With r2SCAN meta-GGA, we obtain for tetragonal Ni<sub>2</sub>ZrGe<sub>3</sub> (space group I4/mmm) a V/N of 15.3 Å3/atom. Calculations on orthorhombic Fe<sub>10</sub>Cr<sub>2</sub>Y (space group Immm) with r2SCAN meta-GGA yield a magnetic polarization J of 1.59 T and a spin polarisation P(E<sub>F</sub>) of -16 %. In the lab, Fe10Cr2Y (ThMn12 type, I4/mmm) shows a saturation moment per atom of 1.31 μB (average per 3d transition metal atom). With r2SCAN meta-GGA, we obtain for orthorhombic PtPd<sub>5</sub>Mn<sub>2</sub> (space group Pbam) a Mn-projected spin moment magnitude from a calculation with spin-orbit coupling of 4.14 Bohr magnetons, a Pd-projected spin moment magnitude from a calculation with spin-orbit coupling of 0.19 Bohr magnetons, a Pt-projected spin moment magnitude from a calculation with spin-orbit coupling of 0.18 Bohr magnetons and a net μ<sub>spin</sub> (SOC) of 9.40 μB per formula unit. With r2SCAN meta-GGA, we obtain for tetragonal Co<sub>5</sub>Mg<sub>2</sub>SiB<sub>2</sub> (space group P4/mbm) a heat of formation of -0.28 eV atom⁻¹. Calculations on orthorhombic ordered KI<sub>0.75</sub>Cl<sub>0.25</sub> (space group Cmmm) with r2SCAN+rVV10 yield an electron effective mass along the a axis of 0.37 m₀, an electron effective mass along b of 0.38 m₀ and an effective mass of electrons along the crystallographic c axis of 0.39 m₀. Calculations on rhombohedral tristrontium tellurate (space group R-3) with r2SCAN meta-GGA yield a ⟨V<sub>Bader</sub>⟩(Sr) of 17.0 Å³, a ⟨V<sub>Bader</sub>⟩(Te) of 8.4 Å³ and a ⟨V<sub>Bader</sub>⟩(O) of 15.1 Å³. With r2SCAN+U, we obtain for ZnNi7Fe16O32 (space group P1) a calculated E<sub>g</sub> of 1.69 eV. With r2SCAN meta-GGA, we obtain for tetragonal Ga<sub>2</sub>PdRh (space group P4/mmm) a real dielectric function ε<sub>1</sub>(633 nm) of 0.28 and an ε″(633 nm) of 11. Calculations on Li3BiO3 (space group P-1) with HSE06 hybrid DFT yield a calculated E<sub>g</sub>^dir of 3.52 eV, a calculated band-gap energy (incl. SOC) of 3.40 eV and a calculated SOC-corrected minimum direct gap of 3.49 eV. Calculations on monoclinic cobalt(II) metavanadate with r2SCAN+U yield a m<sub>e</sub>* of 5.60 m₀. Calculations on orthorhombic Sn<sub>2</sub>InPt<sub>3</sub>Y<sub>3</sub> (space group Amm2) with r2SCAN meta-GGA yield a calculated E<sub>g</sub> of 0.00 eV. Calculations on orthorhombic CuPt<sub>3</sub>Ca<sub>3</sub> (space group Cmcm) with r2SCAN meta-GGA yield an ω<sub>p</sub> of 3.68 eV, a root mean square (RMS) electron velocity on the Fermi surface of 5.45 ×10⁵ m/s, a ρ<sub>0λ</sub> product of 20.9 ×10⁻¹⁶ Ω m², a minimum unscreened plasma frequency of 3.33 eV, a maximum plasma frequency of 4.26 eV and a product of resistivity and electron mean free path along the most favourable axis of 15.7 ×10⁻¹⁶ Ω m². With r2SCAN meta-GGA, we obtain for orthorhombic GaIn<sub>5</sub>Sr<sub>6</sub> (space group Cmmm) an electronic density of states at the Fermi level N(E<sub>F</sub>) of 0.51 per eV per atom. Calculations on Ba3Ag2Sn2 (space group C2/m) with r2SCAN meta-GGA yield a C46 of 1.0 GPa. Calculations on rhombohedral Au<sub>2</sub>CuRhBa<sub>6</sub> (space group R3) with r2SCAN meta-GGA yield a nearest-neighbour bond length d(Ba–Rh) of 3.06 angstrom, a nearest-neighbour bond length d(Ba–Au) of 3.28 angstrom and a nearest-neighbour bond length d(Ba–Cu) of 3.32 angstrom. With r2SCAN meta-GGA, we obtain for orthorhombic Ga<sub>2</sub>AuAgCa (space group Imm2) a density of states at the Fermi level with spin-orbit coupling of 0.47 per eV per atom.